Computed values

Calculations on monoclinic LiScN₂I₂ (P2₁/c) with DFT (PBEsol) yield a volume of 27 Å³/atom.